## CsCl-type YbPd(110)/monoclinic Ta2Se3(10-1)
r2SCAN+rVV10 results
ideal work of separation: 1.52 J m⁻²
shortest interfacial contact distance: 2.78 angstrom
contact potential difference V_CPD: -1.30 eV